Simulation summary

[DFT-HSE06] Ti2CrCN2 in I4mm, neutral interstitial N, 30-atom cell, μi = μi(pure element) (remark: not the ground state; doubtful: it includes the strain energy of another functional's geometry): formation enthalpy = 3.52 eV
[rMS-RPBEl] NaIrPb2O6 in R3, neutral Pb-on-Na antisite, 40-atom cell, μi = μi(pure element) (remark: doubtful: it includes the strain energy of another functional's geometry): formation enthalpy = 1.84 eV
[r2SCAN+D4] La2Cd2PSbO2 in P4mm, neutral La vacancy (site 1 of 2), 32-atom cell, μi = μi(pure element) (remark: doubtful: it includes the strain energy of another functional's geometry): formation enthalpy = 7.35 eV
[DFT-PBEsol] Sr4NiO6 in R-3c, neutral Ni vacancy, 44-atom cell, from the pure elements: formation enthalpy = 6.24 eV
[DFT-HSE06] LiTl2FeF6 in Fm-3m, neutral F interstitial, 30-atom cell, from the pure elements: formation enthalpy = 0.20 eV
[r2SCAN+D3(BJ)] Sr2V2O7 in P-1, neutral interstitial Sr, 44-atom cell, μi = μi(pure element) (remark: doubtful: it includes the strain energy of another functional's geometry): formation enthalpy = -0.96 eV
[vdW-DF2] WPt6Zn in P4/mmm, neutral Pt-on-Zn antisite, 32-atom cell, μi = μi(pure element): formation enthalpy = 1.25 eV
[rVV10] NbWMo2Se8 in Cm, neutral Se vacancy (site 2 of 8), 24-atom cell, μi = μi(pure element): formation enthalpy = 3.04 eV